Computed values

Q: What does GGA-PBEsol give for tetragonal MgNSSc (space group P4/mmm)?
A: The orientationally averaged effective hole mass (harmonic average) is 0.315 m0, the VRH shear modulus G is 91.47 GPa, the E_Hill is 220.7 GPa, the c11 is 295.9 GPa and the c12 is 70.12 GPa.

Q: What does HSE give for Sr2PdAuN (space group P4/mmm) (remark: doubtful)?
A: The theoretical smallest direct gap is 0.535 eV.

Task: estimate the PET-OMat-S (machine-learned potential) result for Cu2ZrP2 (space group P-3m1) (+4.5% uniaxial strain along [0001]).
Answer: cell volume per atom 16 Å³ per atom

Task: estimate the r²SCAN result for tetragonal Ag2InSm (space group I4/mmm).
Answer: magnetization M 0.0 μ_B/atom

Q: What does GGA-PBEsol give for tetragonal AuIrSr4 (space group P4/mmm)?
A: The cell volume per atom is 33 Å³ per atom.

Q: What does r2SCAN+rVV10 give for Ba2CuO2F2 (space group I4/mmm)?
A: The cell volume per atom is 16 Å³ per atom.

Task: estimate the GGA-PBEsol result for orthorhombic CMo2Si (space group Pmn21) (remark: without LO-TO splitting).
Answer: highest Γ-point phonon frequency 698 cm-1

Task: estimate the GGA-PBEsol result for LaAuAs (space group P63/mmc) (on the lattice of LaPdAs).
Answer: theoretical energy band gap 0.0 eV

Task: estimate the r²SCAN result for trigonal MgS3Se3Zn5 (space group P3m1) (under biaxial strain of +2.4% in the (0001) plane).
Answer: static dielectric constant κ 9

Q: What does HSE give for rhombohedral ORbTl (space group R3m)?
A: The cell volume per atom is 25 Å³ per atom.

Task: estimate the GGA-PBEsol result for orthorhombic Al4CoNiPt2 (space group Cmmm).
Answer: ΔEf -0.8 eV atom⁻¹

Task: estimate the r²SCAN result for rhombohedral MgSe (space group R3m) (+0.8% [1-100] uniaxial strain).
Answer: average transverse strain -0.271 %